| formula | symmetry | method | result |
|---|---|---|---|
| MgIn2S4 | #227 | r2SCAN with spin–orbit coupling | valence-band spin splitting Δ_v 0.00 meV; spin-splitting coefficient α_VB 0.00 eV Å; conduction-band split-off energy 0.009 eV; conduction band spin-splitting energy 0.00 meV; spin-splitting parameter α of the conduction band 0.00 eV Å |
| ScZrAsP | #123 | DFT-r2SCAN | enthalpy of formation -1.54 eV/atom |
| K2CaCu6O2(AsO4)4 | C2 | r2SCAN+U | electron occupation of the 3p subshell per potassium atom 6.0; occupied K 3p band centre relative to the VBM -12.36 eV; electron occupation of the 3d subshell per copper atom 9.2; occupied Cu 3d band centre relative to the VBM -3.57 eV; electron occupation of the 4s subshell per arsenic atom 0.5; occupied As 4s band centre relative to the VBM -9.18 eV |
| CoRhIr2 | #139 | DFT-r2SCAN | density of states at the Fermi level 0.68 per eV per atom |